Calculated properties

[the study of doping limits (r2SCAN, against HSE06's band edges)] Ga2SiTe (I-42d): n-type doping limit below the conduction band minimum = 0.49 eV, p-type dopability limit above the valence band edge = 0.06 eV, minimum of the electron and hole doping limits = 0.06 eV
[the study of doping limits (r2SCAN, against HSE06's band edges)] CaSiO3 (I4/mcm): n-type doping limit below the conduction band minimum = 1.85 eV, p-type dopability limit above the valence band edge = 0.85 eV, minimum of the electron and hole doping limits = 0.85 eV
[the study of doping limits (r2SCAN+rVV10, against HSE06's band edges)] BeSrSbH (P3m1): n-type doping limit below the conduction band minimum = 0.25 eV, p-type dopability limit above the valence band edge = 0.43 eV
[the study of doping limits (r2SCAN, against HSE06's band edges)] spinel CdY2Se4 (Fd-3m): n-type doping limit below the conduction band minimum = -0.796 eV, p-type dopability limit above the valence band edge = 0.24 eV
[the study of doping limits (r2SCAN, against HSE06's band edges)] Sn2Sm2O7 (Fd-3m): n-type doping limit below the conduction band minimum = 0.14 eV, p-type dopability limit above the valence band edge = 1.00 eV
[the study of doping limits (r2SCAN, against HSE06's band edges)] NbNaO3 (Pna2_1): n-type doping limit below the conduction band minimum = -0.31 eV
[the study of doping limits (r2SCAN+rVV10, against HSE06's band edges)] InCdAgSe3 (Cm): n-type doping limit below the conduction band minimum = -0.22 eV, p-type dopability limit above the valence band edge = 0.21 eV, larger of the n-type and p-type doping limits = 0.21 eV
[the study of doping limits (r2SCAN, against HSE06's band edges)] Mg2Si (Fm-3m): n-type doping limit below the conduction band minimum = -0.67 eV, p-type dopability limit above the valence band edge = -0.31 eV
[the study of doping limits (r2SCAN, against HSE06's band edges)] AgBSe2 (I-42d): n-type doping limit below the conduction band minimum = 2.03 eV
[the study of doping limits (r2SCAN, against HSE06's band edges)] Zn3BeO4 (I-42m): n-type doping limit below the conduction band minimum = -1.01 eV, p-type dopability limit above the valence band edge = 0.48 eV
[the study of doping limits (r2SCAN, against HSE06's band edges)] Sr5O4 (I4/m): n-type doping limit below the conduction band minimum = 0.435 eV, p-type dopability limit above the valence band edge = -0.49 eV
[the study of doping limits (r2SCAN+rVV10, against HSE06's band edges)] RbAg3Te2 (C2/m): n-type doping limit below the conduction band minimum = 0.22 eV, p-type dopability limit above the valence band edge = -0.39 eV
[the study of doping limits (r2SCAN, against HSE06's band edges)] MgBa2O3 (C2/c): n-type doping limit below the conduction band minimum = 0.36 eV, p-type dopability limit above the valence band edge = 0.43 eV
[the study of doping limits (r2SCAN+rVV10, against HSE06's band edges)] CsAuSiS3 (C2/m): n-type doping limit below the conduction band minimum = 0.726 eV
[the study of doping limits (r2SCAN, against HSE06's band edges)] ordered ZnSn0.5Ge0.5N2 (I-4): n-type doping limit below the conduction band minimum = -0.44 eV, p-type dopability limit above the valence band edge = 0.90 eV, minimum of the electron and hole doping limits = -0.44 eV
[the study of doping limits (r2SCAN+rVV10, against HSE06's band edges)] SnZnLi2S4 (Pc): n-type doping limit below the conduction band minimum = 1.04 eV, p-type dopability limit above the valence band edge = 0.96 eV, larger of the n-type and p-type doping limits = 1.04 eV
[the study of doping limits (r2SCAN, against HSE06's band edges)] chalcopyrite GaCuS2 (I-42d): n-type doping limit below the conduction band minimum = 0.705 eV, p-type dopability limit above the valence band edge = -0.33 eV
[the study of doping limits (r2SCAN+rVV10, against HSE06's band edges)] ScAlTe3 (Cmc21): n-type doping limit below the conduction band minimum = -0.12 eV, p-type dopability limit above the valence band edge = -0.33 eV
[the study of doping limits (r2SCAN, against HSE06's band edges)] MoMn2P12 (C2/c): n-type doping limit below the conduction band minimum = -1.14 eV, p-type dopability limit above the valence band edge = -0.36 eV
[the study of doping limits (r2SCAN, against HSE06's band edges)] Ca2MgO3 (P-3m1): n-type doping limit below the conduction band minimum = 0.56 eV, p-type dopability limit above the valence band edge = 0.23 eV
[the study of doping limits (r2SCAN+rVV10, against HSE06's band edges)] Na3Ti2Si2O12P (Cc): n-type doping limit below the conduction band minimum = 0.60 eV
[the study of doping limits (r2SCAN, against HSE06's band edges)] Ag2InBS4 (I-4): n-type doping limit below the conduction band minimum = 0.845 eV, p-type dopability limit above the valence band edge = 0.08 eV
[the study of doping limits (r2SCAN+rVV10, against HSE06's band edges)] ordered Mg0.75Hg0.25Te (P-43m): n-type doping limit below the conduction band minimum = 0.03 eV, p-type dopability limit above the valence band edge = 0.36 eV
[the study of doping limits (r2SCAN, against HSE06's band edges)] orthorhombic PbSrO3 (Pnma): n-type doping limit below the conduction band minimum = -1.23 eV, p-type dopability limit above the valence band edge = 1.07 eV